DFT results

compound, case, method, remark, result
non-crystalline In–Ga–Zn oxide with [In]:[Ga]:[Zn] = 1:1:4, "O atom (bonded to 1 Ga and 3 Zn; 3.41 Å from the defect) at interstitial H (charge +1; as a hydroxyl; nearest metals Zn at 2.3 Å, Ga at 2.4 Å, Ga at 2.7 Å, Zn at 2.8 Å and Zn at 3.2 Å)", LAK on r2SCAN geometries, such values missed their lab check; a learned potential made the glass; includes a lasting rearrangement of the glass, NQCC C_Q for ¹⁷O -2.62 MHz
CCHCHCCCO* dissociation into CCHCHCC* and CO* on Mo(111), -, RPBE//rev-vdW-DF2, "the barrier may be too low, as DFT didn't follow the whole path", forward activation barrier from the adsorbed reactant 0.62 eV